{"formula": "WReS₂Se₂", "sg": "R3m, rhombohedral", "xc": "LAK", "DOS within ~0.2 eV of EF [states/eV per atom]": 0.475}